Calculated properties

When F-43m CuI(110)/Fm-3m HfO2(110) is calculated with r2SCAN+rVV10, the work of separation is 0.657 J/m², the shortest distance across is 1.91 Å and the interface dipole is 2.30 eV. When Fm-3m CoSi2(110) on P63mc CuI(11-20) is calculated with r2SCAN+rVV10 (remark: this method failed a lab check: work of separation), the work of separation is 1.07 J/m². We ran r2SCAN+rVV10 on Fm-3m Pt(100)/Fm-3m BaTe(100) (remark: this method failed a lab check: work of separation) and found that its work of separation is 1.81 J/m². We ran r2SCAN+rVV10 on F-43m ZnS(110)/Pnnm OsSb2(110) and found that its work of separation is 0.579 J/m², its shortest distance across is 2.62 Å and its interface dipole is 0.439 eV. When P42/mnm ZnF2(100)/I-42d CuBS2(103) is calculated with r2SCAN+rVV10, the work of separation is 0.626 J/m², the shortest distance across is 1.43 Å and the interface dipole is -0.386 eV. We ran r2SCAN+rVV10 on Fd-3m PrPt2(111)/P-3m1 BaMg2Sb2(0001) (remark: this method failed a lab check: work of separation) and found that its work of separation is 2.05 J/m². When F-43m AlSb(110)/Fd-3m ZnGa2O4(110) is calculated with r2SCAN+rVV10, the work of separation is 1.54 J/m², the shortest distance across is 1.80 Å and the interface dipole is -0.0585 eV. When Fm-3m CdF2(111)/Fm-3m Cs2SnCl6(111) is calculated with r2SCAN+rVV10, the work of separation is 0.356 J/m², the shortest distance across is 3.17 Å and the interface dipole is 0.974 eV. We ran r2SCAN+rVV10 on Pm-3m MgAg(100)/Fm-3m MgO(100) (remark: this method failed a lab check: work of separation) and found that its work of separation is 0.629 J/m². We ran r2SCAN+rVV10 on Fm-3m NaCl(110)/Pnma SrGd2O4(001) and found that its work of separation is 0.614 J/m², its shortest distance across is 2.17 Å and its interface dipole is -0.553 eV. When P4/mmm Ba2Nb5O9(001)/Imma Zn2SnO4(010) [spinel (110)] is calculated with r2SCAN+rVV10 (remark: this method failed a lab check: work of separation), the work of separation is 2.18 J/m². When P-3m1 MgBr2(0001) on R3m MoS2(0001), fit 2 is calculated with r2SCAN+rVV10, the work of separation is 0.227 J/m², the shortest distance across is 3.50 Å and the interface dipole is -0.0693 eV.